First-principles data

LaC in C2/m / r2SCAN / formation energy: -0.25 eV per atom
Ba5Os2O9Br2 in P63/mmc / r2SCAN / energy above hull: 0.0 meV/atom / cohesive energy: 5.39 eV/atom / density: 5.92 g/cm³ / formation energy with spin-orbit coupling: -2.356 eV/atom